Calculated properties

According to DFT (PBEsol), the (100) surface of LiFeP (P4/nmm) (3.7 Å film) (remark: doubtful) has a workfunction of 4.07 eV.
At the r2SCAN+D3(BJ) level, the (111) facet of fcc Au (21.2-Å-thick slab) shows a workfunction of 5.16 eV. Experiment gives it a work function of 5.3 eV (single crystal, (111) face).
At the DFT (PBE) level, the (10-10) facet of WN (P63mc) (5.0-Å-thick slab) shows a workfunction of 5.07 eV. As measured, WN (phase not stated) has a work function of 5 eV (capacitor top electrode material).
According to DFT (PBEsol), the (001) facet of MnP-type CoP (5.5-Å-thick slab) has a workfunction of 5.25 eV.
At the DFT (PBE) level, the (11-20) surface of AgAl (P-6m2) (5.8 Å film) shows a workfunction of 4.02 eV.
At the DFT (PBEsol) level, the (010) surface of Ca2AgGe (Amm2) (5.8 Å film) shows a workfunction of 3.10 eV.
At the DFT (LDA) level, the (001) surface of CaBi2 (Cmcm) (4.5 Å film) shows a workfunction of 4.20 eV.
At the DFT (PBE) level, the (100) facet of TiMoN (I-4m2) (8.5-Å-thick slab) shows a workfunction of 3.72 eV.